Simulation summary

PtAlO4 (I41md) was studied in MS-PBEl (remark: doubtful: the average over energy may be far from the value at the Fermi level itself, and can even change the other way), where its density of states within about 0.4 eV of the Fermi energy equals 0.443 states/eV per atom. MgSe4TeZn4 (Cm, #8) was studied in DFT (PBEsol), where its me* equals 0.11 m0. The point defect Sb_Se (site 2 of 5) in Cd8S3Se5 (P3m1, #156) (1/15 substitution) was studied in HSE06 hybrid DFT (remark: doubtful: differences from other cells or methods may come from unequal k-meshes, smearings or other settings), where its calculated largest Eg near the Fermi energy equals 0.854 eV. Within r2SCAN meta-GGA, the neutral point defect Vac_Ta (next to 4 Mo, 4 Ta and 6 W) in intermetallic Ta2W3Mo3 (Pmm2, #25) (32 atoms per supercell, pure elements as reference) is found to have a formation enthalpy of 4.48 eV. The point defect Re_Al (site 1 of 2) in D022 Al3Ta (1/27 substitution) was studied in r2SCAN meta-GGA, where its unit-cell parameter a equals 3.844 Å, its lattice constant c equals 8.495 Å, its average distance from the dopant site to its 12 nearest neighbors equals 2.790 Å and its volume change per atom equals 0.299 %. Within HSE06+D3(BJ), Bi2InSSbTe5 (Pm, #6) is found to have a calculated bandgap energy of 0.61 eV. Within r2SCAN meta-GGA, Ca4Cu2S3O3 (C2) (remark: doubtful: the cell and its end members may not have kept one structure) is found to have an enthalpy of mixing ΔH_mix from the Immm end members Ca2CuO3 and Ca2CuS3 of 90.47 meV atom⁻¹. zirconium gold germanide (Zr2AuGe2) (P4/mbm, #127) was studied in optB88-vdW, where its density of states within about 0.4 eV of the Fermi energy equals 0.425 states/eV per atom.